Computed values

BaRhPd2Ga4 (R-3m), (11-20)-oriented surface, slab thickness = 8.5 Å / r²SCAN / work function: 3.74 eV